First-principles data

* AgCuAl2Te4 in I-42m: mTASK (remark: doubtful) average electron effective mass 0.20 m0
* LiYRhP in F-43m: GGA-PBEsol average electron effective mass 0.37 m0
* AlGa3P2Sb2 in C2: GGA-PBEsol average electron effective mass 0.15 m0
* NaAlPo2 in I4/mcm: r²SCAN+D3(BJ)-ATM average electron effective mass 0.26 m0
* Nb3VO10 in Pm: r²SCAN+D3(BJ) average electron effective mass 2.19 m0
* Al4P3N in P-43m: GGA-PBEsol average electron effective mass 0.22 m0
* In3Al2Ga2SbAs6 in Cm: HSEsol average electron effective mass 0.06 m0
* CuGaC4P3N in R3m: GGA-PBEsol (remark: doubtful: it relaxed to a cell whose proportions differ from the given one's by over 8%) average electron effective mass 0.96 m0
* MgGeP2O8 in C2/m: r²SCAN+D3(BJ) average electron effective mass 0.58 m0
* Fr2TlGaCl6 in Fm-3m: PBEsol+SOC average electron effective mass 0.37 m0
* Bi4Te4SeS in P2/m: r²SCAN+D3(BJ) average electron effective mass 0.11 m0
* ZrSi3C4 in R3m: optB88-vdW average electron effective mass 0.53 m0
* Li3SeO4F in P-43m: TASK average electron effective mass 1.14 m0
* Li2AgF3 in Immm: r²SCAN average electron effective mass 0.70 m0
* Pb4GeTe5 in Immm: r²SCAN average electron effective mass 0.13 m0
* BaSrTe2O6 in R-3: HSE average electron effective mass 2.72 m0